DFT results

Calculations on AlH(CH3)2F* → AlH(CH3)F* + CH3* on Al/Ir-terminated IrAl(110) with r2SCAN+rVV10//rev-vdW-DF2 (remark: the same calculation in rev-vdW-DF2 missed its lab check; a bond is so stretched that an adsorbate may be little more than its pieces) yield an activation barrier from the adsorbed reactant of 0.19 eV.
Calculations on water-induced Ge–O bond scission in aqueous GeCl3-OGeH3 (a molecular model of GeO2) (associative pathway in pure water, 3 extra explicit H2O) with ωB97M-V/SMD//B3LYP-D4 (remark: this method missed its lab check; the vibrations don't confirm a saddle) yield a Gibbs energy barrier at 25 °C (largest rise from the reactants or any minimum reached first) of 39.3 kJ/mol and a log10 of the Eyring rate per bond in s⁻¹ (25 °C, in pure water) of 5.9.
Calculations on a Ga atom (neighbours O at 1.83, 1.87, 1.91 and 1.97 Å; nearest metal Zn at 3.14 Å; 4.42 Å from the defect) at an O vacancy (charge +1; the missing O was bonded to 2 Ga and 1 Zn; nearest metals Ga at 1.7 Å, Ga at 1.7 Å, Zn at 2.0 Å, Zn at 3.1 Å and Zn at 3.5 Å) in amorphous In-Ga-Zn-O (In:Ga:Zn = 1:3:6) with DFT (r2SCAN) (remark: not checked against measurements; a learned potential made the glass; this method's Ga and In couplings were 30 to 70% too small in two measured radicals; the isotropic part lacks core polarization; this form is never the stable one in HSE06) yield an isotropic ⁶⁹Ga hyperfine coupling of 155 MHz, a principal ⁶⁹Ga hyperfine value (smallest in size) of 150 MHz, a principal ⁶⁹Ga hyperfine value (middle in size) of 150 MHz and a principal ⁶⁹Ga hyperfine value (largest in size) of 164 MHz.
Calculations on the reaction COH* → OH* + C* on Pt(111) with r2SCAN+rVV10//rev-vdW-DF2 (remark: not checked against measurements) yield a reaction energy (each species adsorbed separately) of 1.10 eV.
With PW6B95-D3(BJ)//ωB97X-D3(BJ), we obtain for an intermediate of the gas-phase ligand exchange RuCp2 + AlH3 → RuHCp + AlH2Cp (singlet state, old and new bonds both present) (remark: not checked against measurements) an enthalpy at 298 K relative to the separated reactants of -23.9 kJ/mol.
With r2SCAN-D4//ωB97X-D3(BJ), we obtain for the gas-phase dissociative ionization e⁻ + Ta(NtBu)(NEtMe)2 → Ta(NtBu)(NEtMe) + NEtMe⁺ (rearranged) + 2 e⁻ (remark: not checked against measurements) a thermochemical threshold energy at 0 K of 9.28 eV.
Calculations on the surface reaction SiCH2CHCH2* → CH2CHCH2* + Si* on the Si-terminated NiSi2(111) surface with r2SCAN+rVV10//rev-vdW-DF2 (remark: not checked against measurements) yield a reaction energy (each species adsorbed separately) of 0.05 eV.
Calculations on the gas-phase reaction Zr(OMe)3(OiPr) → ZrH(OMe)3 + Me2CO with PBE0-D3(BJ)//ωB97M-V (remark: not checked against measurements; the saddle lies below the separated products) yield an activation enthalpy at 298 K (one step) of 182.9 kJ/mol.
Calculations on the gas-phase ion-pair formation e⁻ + Ir(C5Me5)(CO) → Ir(C5Me5)⁻ + CO⁺ + e⁻ with ωB97M-V//ωB97X-D3(BJ) (remark: not checked against measurements; a ground state's spin is unsure) yield a thermochemical threshold energy at 0 K of 16.10 eV.
With PBEsol on r2SCAN+rVV10 geometries, we obtain for Si_Hf–V_O pair at the 180° (010) DW in polar o-phase Hf0.5Zr0.5O2 (Pca2_1) (cations ordered in alternating (001) layers, Pbca-type wall reversing the tetragonal pattern but keeping polar-layer registry, q = 0 complex involving a 3-coordinate O site, at (0, 0, 0) and (0.25, -0.25, 0.25) in the paraelectric parent cell, one per 53 Å² of wall, switching path with O going through the cation plane) (remark: not checked against measurements) a barrier for the same area of wall without the defect of 0.729 eV.
Calculations on the gas-phase reaction [Zn(OMe)2]2 → 2 Zn(OMe)2 with ωB97M-V//PBE0-D3(BJ) (remark: not checked against measurements) yield a dissociation enthalpy at 298 K of 168.2 kJ/mol, a Gibbs energy of reaction at 298 K and 1 bar of 120 kJ/mol, a Gibbs energy of reaction at 500 K and 1 bar of 84 kJ/mol and a Gibbs energy of reaction at 700 K and 1 bar of 49 kJ/mol.
Calculations on the (N_{O} + Si_{Ga}) complex in monoclinic InGaZnO4 (P2/m, monoclinic) (Ga and Zn ordered in rows, charge 0, C1 symmetry, local vibrational mode: the highest of 4, shared by the defect's N and Si) with DFT (r2SCAN) (remark: its lab check passed, but had no case like this) yield an isotope shift of the harmonic wavenumber (³⁰Si in place of ²⁸Si at the defect's Si) of -8.9 cm-1 and an isotope shift of the harmonic wavenumber (¹⁵N in place of ¹⁴N at the defect's N) of -19.5 cm-1.
Calculations on a surface Mg atom (bonded to 5 O, and to O of the adsorbate; 0.1 Å above the adsorbate-free surface's top heavy atom) beside intact adsorbed EtOH on bare MgO(100) (coverage 0.71 per nm²) with PBEsol ΔSCF on r2SCAN+rVV10 geometries (remark: its calibration, in a metal, may not carry over) yield a core-level Mg 2p3/2 binding energy (from the vacuum level of the adsorbate-free surface, calibrated to one measured line) of 53.55 eV.
With DFT (r2SCAN), we obtain for an O atom (neighbours Ga at 1.87 Å (which has 4 O), Ga at 1.90 Å (3 O), Zn at 2.05 Å (4 O), Zn at 2.23 Å (5 O); 3.41 Å from the defect) at an O vacancy (charge +1; the missing O was bonded to 3 Ga; nearest metals Ga at 2.0 Å, Ga at 2.4 Å, Ga at 2.5 Å, Ga at 3.1 Å and Zn at 3.5 Å) in amorphous Ga-Zn oxide (Ga:Zn = 5:1) (remark: a learned potential made the glass; this form is never the stable one in HSE06) a net s spin on the atom (in its PAW sphere) of 0.009 electrons and a net p spin on the atom (in its PAW sphere) of 0.051 electrons.
With HSE06 on r2SCAN geometries, we obtain for an O atom (bonded to 1 Ga and 3 Zn; 3.18 Å from the defect) at interstitial H (charge -1; as a hydroxyl; nearest metals Zn at 2.3 Å, Zn at 2.4 Å, Ga at 2.5 Å, Zn at 2.5 Å and Zn at 2.6 Å) in a-Ga-Zn-O (cation ratio Ga:Zn = 1:5) (remark: such values missed their lab check; a learned potential made the glass; it may ionize in a larger cell; metals trap two of the electrons, and in HSE06 such forms are almost never as stable as charge +1; includes a lasting rearrangement of the glass) a quadrupole coupling C_Q of ¹⁷O of -3.56 MHz.
With ωB97M-V//ωB97X-D3(BJ), we obtain for the gas-phase dissociative ionization e⁻ + TiEtCl → TiEt + Cl⁺ + 2 e⁻ (remark: not checked against measurements) a thermochemical threshold energy at 0 K of 18.05 eV.